DFT results

Formula & Space group & Case & expt. & Theory & Result \\
\hline
tetragonal SrCaZr$_2$O$_6$ & P4/mmm, No. 123 & - & - & DD-PBE0 & photon energy at which the absorption coefficient reaches 10 μm⁻¹ 6.218 eV; reflectivity R(λ = 589 nm) 10.58 %; refractive index n (λ = 589 nm) 1.964; extinction coefficient k at 589 nm 0.000; refractive index n (λ = 193 nm) 2.695; extinction coefficient k at 193 nm 0.284 \\
monoclinic SnGe$_2$Br$_6$ & C2/m, No. 12 & - & - & HSE06 & photon energy at which the absorption coefficient reaches 10 μm⁻¹ 3.700 eV; reflectivity R(λ = 589 nm) 18.73 %; refractive index n (λ = 589 nm) 2.526; extinction coefficient k at 589 nm 0.000; refractive index n (λ = 193 nm) 1.837; extinction coefficient k at 193 nm 2.302 \\
tetragonal MgTe & P4$_2$/mnm, No. 136 & +1% uniaxial strain along [100], other dimensions held & - & TASK & photon energy at which the absorption coefficient reaches 10 μm⁻¹ 5.327 eV; reflectivity R(λ = 589 nm) 11.35 %; refractive index n (λ = 589 nm) 2.016; extinction coefficient k at 589 nm 0.000; refractive index n (λ = 193 nm) 2.807; extinction coefficient k at 193 nm 1.832 \\
orthorhombic K$_2$SBr$_3$F$_3$ & Fmm2, No. 42 & - & - & r²SCAN & photon energy at which the absorption coefficient reaches 10 μm⁻¹ 1.985 eV; reflectivity R(λ = 589 nm) 30.80 %; refractive index n (λ = 589 nm) 3.009; extinction coefficient k at 589 nm 1.150; refractive index n (λ = 193 nm) 1.709; extinction coefficient k at 193 nm 0.365 \\
tetragonal In$_4$Ga$_3$AlSb$_8$ & P$\bar{4}$m2, No. 115 & - & - & r²SCAN & photon energy at which the absorption coefficient reaches 10 μm⁻¹ 1.565 eV; reflectivity R(λ = 589 nm) 41.97 %; refractive index n (λ = 589 nm) 4.169; extinction coefficient k at 193 nm 2.083 \\
Ba2Lu2O5 & C2/m & - & - & PBEsol & photon energy at which the absorption coefficient reaches 10 μm⁻¹ 4.217 eV; reflectivity R(λ = 589 nm) 13.64 %; refractive index n (λ = 589 nm) 2.171; extinction coefficient k at 589 nm 0.000; refractive index n (λ = 193 nm) 2.329; extinction coefficient k at 193 nm 1.121 \\
orthorhombic Al$_4$CO$_4$ & Cmc2$_1$, No. 36 & -1% uniaxial strain along [100] & unstrained Al4CO4 (orthorhombic): refractive index = 2.01 (at 589 nm, greatest principal value) & r2SCANh & photon energy at which the absorption coefficient reaches 10 μm⁻¹ 6.030 eV; reflectivity R(λ = 589 nm) 7.599 %; refractive index n (λ = 589 nm) 1.761; extinction coefficient k at 589 nm 0.000; refractive index n (λ = 193 nm) 2.159; extinction coefficient k at 193 nm 0.180 \\
rhombohedral In$_2$Al$_5$Sb$_6$As & R3m, No. 160 & - & - & HSE06 & photon energy at which the absorption coefficient reaches 10 μm⁻¹ 2.366 eV; reflectivity R(λ = 589 nm) 34.94 %; refractive index n (λ = 589 nm) 3.882; extinction coefficient k at 589 nm 0.182; refractive index n (λ = 193 nm) 0.977; extinction coefficient k at 193 nm 2.458 \\